DFT results

## reactant complex of the gas-phase oxidative addition MoHCp(CO)2 + H2O → MoH2Cp(OH)(CO)2, singlet
ωB97M-V//ωB97X-D3(BJ) results
remark: not checked against measurements
enthalpy at 298 K with respect to the infinitely separated reactants: -82.3 kJ mol⁻¹

## reaction Al(N(CH3)2)(dmap)* → Al(dmap)* + N(CH3)2* on Al/Cu-terminated η2-CuAl(001) (axes b < c < a), dmap: 1-dimethylamino-2-propoxide
rev-vdW-DF2 results
remark: this method missed its lab check
energy barrier for the surface reaction from the adsorbed initial state: 1.19 eV

## SiO2 on the polar faces of 4H-SiC, O atom (bonded to 2 Si at 1.64 to 1.66 Å with an angle of 163°; 3.5 Å from the defect's centre; 1.0 Å into the amorphous SiO2 from the interface at the Si face (0001) of 4H-SiC) at an O vacancy with added F (charge +1; 0.9 Å into the amorphous SiO2 from the interface at the Si face (0001) of 4H-SiC) in a stack
HSE06 ΔSCF results
remark: atoms' shifts narrowly missed their lab check; one small model of the interface
O 1s core-level shift relative to the same atom in the defect-free structure: 0.47 eV

## slab of Pca2_1 Hf0.5Zr0.5O2(111) in contact on both sides with the (111) surface of short-circuited iridium electrodes, 6 cation planes thick, ordered alloy, fcc Ir strained to fit the film, abrupt single-domain model, polarization counted from cubic fluorite, with 1/2 O added and 1/2 H added for each outermost cation at its top interface, at the top electrode
TASK on r2SCAN+rVV10 geometries results
remark: the same calculation in r2SCAN+rVV10 missed its lab check; includes any change in the interface's bonding
ferroelectric modulation of the electron barrier height (polarisation away from minus towards the electrode): -0.36 eV